The (10-10) surface of TaNbN2 (space group P-3m1) (10.0 Å film) was studied in vdW-DF-cx, where its work function equals 4.37 eV. the trigonal Au-Ag-In compound Au3AgIn (11-20) surface (space group P3m1, no. 156) (9.2 Å thin film) was studied in DFT (r2SCAN), where its work function equals 4.63 eV. Within DFT (PBE), the (100) surface of Hf3CN2 (space group C2/m) (14.6 Å film) is found to have a work function of 3.38 eV. the CaF2-type CoSi2 (110) surface (7.5 Å thin film) was studied in DFT (PBEsol), where its work function equals 5.03 eV. Measurements on CoSi2 (Fm-3m) find a work function of 4.55 eV (polycrystal). Within PBE+D3(BJ), an isolated sheet of trigonal hafnium telluride HfTe2 (space group P-3m1, no. 164) (4 monolayers) is found to have a work function of 4.75 eV. the orthorhombic PtGe (001) surface (9.1 Å thin film) was studied in DFT (LDA), where its work function equals 4.96 eV. The (100) surface of HfZrAu4 (space group C2/m) (4.4 Å film) was studied in DFT (PBEsol), where its work function equals 5.06 eV. A slab model of the (100) surface of Ga-Sn compound GaSn (~11 Å thick, outermost Sn replaced by Ge) was studied in DFT (PBE), where its work function equals 4.19 eV.